[r2SCAN+rVV10] Ba₆P₃O (space group Cmc2₁, No. 36): main component V_zz of the EFG tensor at O = -0.98 ×10²¹ V/m², (V_xx − V_yy)/V_zz at the O site = 0.02, unsigned quadrupole coupling constant (QCC) of O = 0.604 MHz, highest zero-field quadrupole resonance frequency of the O nuclei = 0.181 MHz
[r²SCAN] La3Ga2Al9 (space group Immm) (remark: metallic, and in good metals electrons carry most of the heat): K/G = 1.47, P-wave velocity V_P = 5.48 km s⁻¹, speed of sound (transverse waves) = 3.27 km s⁻¹, Debye velocity = 3.62 km s⁻¹, Θ_D = 391 K, κ_min = 0.88 W/mK
[r²SCAN] Nb₅ScC₅ (space group C2/m, No. 12): reflectivity at 450 nm = 46 %, reflectivity at 550 nm = 51 %, reflectivity at 633 nm = 50 %, reflectivity at 650 nm = 50 %
[r2SCAN+rVV10] RbSmHgTe3 (space group Cmcm): electron m* (∥ a) = 0.20 m0, m_e*[001] = 0.33 m0, effective mass of electrons along the crystallographic b axis = 0.40 m0
[r2SCAN+rVV10] UAsTe (space group P4/nmm, No. 129): formation enthalpy = -0.98 eV atom⁻¹
[r2SCAN+U+rVV10] VSn₂F₆ (space group C2/m, No. 12): total magnetic moment per atom = 0.00 μB per atom
[r2SCAN+rVV10] C24H34N4O6 (space group P-1): effective mass of electrons in the [11̄0] direction = 1.4 m0, conduction-band effective mass at 10° from [110] = 4.8 m0
[r²SCAN] Na3BP2O8 (space group C2/c): conduction-band effective mass = 0.56 m0